- double perovskite strontium copper tungstate, +1.5% biaxial strain in the (100) plane: LDA electronic DOS in a window of about ±0.2 eV centered on the Fermi energy 0.300 states/eV per atom
- Mg3GaSn4 (space group Pmmm), +0.5% biaxial strain in the (001) plane: SevenNet-l3i5 (machine-learned potential) average volume per atom 24 Å^3/atom
- ScSiNO2 (space group No. 74), on the lattice of LuSiNO2: HSE06 calculated E_g 2.7 eV
- ordered InP0.875Sb0.125 (space group No. 115): r2SCAN C13 50.14 GPa, C33 92.10 GPa, C44 42.89 GPa, Poisson's ratio (Voigt–Reuss–Hill average) 0.284, empirically predicted hardness H_V 4.890 GPa, aggregate compressional wave velocity V_P 4.698 km/s
- Ta4Pd3Au intermetallic (space group No. 6): r2SCAN+D3(BJ)-ATM ΔE_f -0.1 eV/atom
- Mg3Cu3Bi4 intermetallic (space group No. 215): r2SCAN+D3(BJ) (remark: doubtful) electronic DOS in a window of about ±0.2 eV centered on the Fermi energy 0.368 states/eV per atom
- Cu2InBTe4 (space group No. 82): SevenNet-0 (machine-learned potential) C44 17.00 GPa, Poisson's ratio (Voigt–Reuss–Hill average) 0.385, aggregate compressional wave velocity V_P 3.393 km/s, v_t (polycrystal) 1.465 km/s, Θ_D (elastic) 165.4 K
- TiTe2 (space group Pa-3): LDA (VWN) (remark: doubtful: it includes the strain energy of another functional's geometry) energy difference ΔE with respect to the octahedral 1T phase 336.6 meV atom⁻¹
- ScGe3O6H3 (space group No. 160): LDA calculated E_g 1.9 eV
- Cs4CrGeBr12 (space group No. 166): MACE-MPA-0 (machine-learned potential) ΔE_f -1.3 eV/atom
- FeB-type HfSi (space group Pnma): HSE06 Θ_D (elastic) 415.6 K
- ordered GaTe0.5Se0.5 (space group No. 164), at 4 GPa: LDA average volume per atom 24 Å^3/atom
- Lu8AsPS4 (space group No. 38): MACE-MPA-0 (machine-learned potential) (remark: without LO-TO splitting) highest optical phonon frequency at Γ 316 cm^-1
- calcium gallium oxide Ca2Ga2O5 (space group No. 46): HSEsol calculated E_g 3.9 eV
- orthorhombic tungstia (space group No. 60), -3% biaxial strain in the (001) plane: r2SCAN (remark: doubtful) electron effective mass 0.40 m_e [measured: unstrained WO3 (P21/c): electron mass 0.9 m_e (298 K, approximate value)]
- Co3Pt2Pd2Ni intermetallic (space group No. 115): MACE-MPA-0 (machine-learned potential) (remark: without LO-TO splitting) highest optical phonon frequency at Γ 216 cm^-1